Within DD-PBE0 on HSE06 geometries, a silicon substitutional on aluminum in θ-aluminium oxide (C2/m, no. 12) (charge 0, spin 1/2, on the Al site with 4 O at a mean 1.77 Å, about C1 symmetry, nucleus: Al with 4 O at 1.77 to 1.83 Å, 2.56 Å from the atom with the most spin) (remark: this charge is never the stable one; the isotropic part lacks core polarization) is found to have a ²⁷Al Fermi contact coupling A_iso of 141 MHz and a b(²⁷Al) = (A∥ − A_iso)/2 of 15.4 MHz.
O on N's site next to Ti on Al's site in wurtzite AlN (P63mc) (charge +1, spin 1/2, about Cs symmetry, nucleus: Al with 4 N at 1.87 to 1.91 Å, 2.98 Å from the atom with the most spin, mean of 2 alike) was studied in r²SCAN on HSE06 geometries (remark: the isotropic part lacks core polarization), where its ²⁷Al Fermi contact coupling A_iso equals 3.70 MHz and its b(²⁷Al) = (A∥ − A_iso)/2 equals 0.67 MHz.